Computed values

compound, symmetry, case, method, work function φ [eV]
monoclinic Sc3SiSe2, #15, (10-1)-oriented surface, r2SCAN, 3.5
monoclinic Ca3AgSn3, #12, (20-1)-oriented surface, r2SCAN, 3.0
monoclinic Sc4Se3S2, #12, (31-2)-oriented surface, r2SCAN+rVV10, 3.5
rhombohedral Ag2Te3, #166, (01-12)-oriented surface, r2SCAN+rVV10, 4.7
Fe2Pd, Immm, (013) surface, r2SCAN, 4.6
orthorhombic Li2Sr3Ge3, #63, (010)-oriented surface, r2SCAN+rVV10, 2.9
rhombohedral Ni3BeSi4, #166, "(11-20)-oriented surface, without spin polarization", r2SCAN, 5.0
monoclinic MnFeSi2, #4, (10-1)-oriented surface, r2SCAN, 4.6